Task: estimate the r2SCAN result for a (101)-oriented surface of ZnPt₇(SO₄)₈ (space group P1̄) (remark: may be polar).
Answer: surface energy 0.56 J m-2

Task: estimate the r2SCAN result for a (001)-oriented surface of Sr₃Au₂Zn₃ (space group Cmcm).
Answer: surface energy 0.63 J m-2

Task: estimate the r2SCAN result for a (011)-oriented surface of CaPtZn (space group Cmcm).
Answer: surface energy 0.98 J m-2

Task: estimate the r2SCAN result for a (021)-oriented surface of Fe₂Rh (space group Cmcm).
Answer: surface energy 2.50 J m-2

Task: estimate the r2SCAN result for the (110) surface of Cu3SiSe4 (space group I-42m).
Answer: surface energy 0.49 J m-2

Q: What does r2SCAN give for a (0001)-oriented surface of SrPdSi (space group P6₃/mmc)?
A: The surface energy is 1.04 J m-2.

Task: estimate the r2SCAN result for a (0001)-oriented surface of Zr₅Sb₃O (space group P6₃/mcm) (remark: perhaps lowered by a distortion).
Answer: surface energy 0.97 J m-2

Task: estimate the r2SCAN result for a (131)-oriented surface of Sr₂Pd₄Zn₅ (space group Fmmm).
Answer: surface energy 0.95 J m-2

Q: What does r2SCAN give for a (100)-oriented surface of Gd₃(BO₃)₂F₃ (space group C2/c)?
A: The surface energy is 0.84 J m-2.

Task: estimate the r2SCAN result for a (101)-oriented surface of Ag₂CdGeSe₄ (space group I4̄).
Answer: surface energy 0.30 J m-2

Task: estimate the r2SCAN+rVV10 result for a (101̄)-oriented surface of (N₃S₄)(NO₃) (space group P2₁/c).
Answer: surface energy 0.19 J m-2

Task: estimate the r2SCAN result for a (001)-oriented surface of ZrPd₂ (space group I4/mmm).
Answer: surface energy 1.71 J m-2